r2SCAN+rVV10 gives wurtzite ZnO alloyed with Mg at 50% of the cation sites ((0001) film, 0% biaxial strain, one Zn₂₄Mg₂₄O₄₈ SQS, single-domain) (remark: this method missed its lab check) an effective piezoelectric coefficient d33,f of a clamped film along the film normal of 8.47 pm/V.
r2SCAN predicts that wurtzite AlN alloyed with Mg and Zr at 16.7% and 16.7% of the cation sites, respectively ((0001) film, +1% biaxial strain, one Al₃₂Mg₈Zr₈N₄₈ SQS, single-domain) (remark: the same calculation in r2SCAN+rVV10 missed its lab check) has an effective piezoelectric coefficient d33,f of a clamped film along the film normal of 12.43 pm/V.